First-principles data

[MACE-MPA-0 (machine-learned potential)] TiTaSi4 [Amm2]: atomic volume = 14 A^3/atom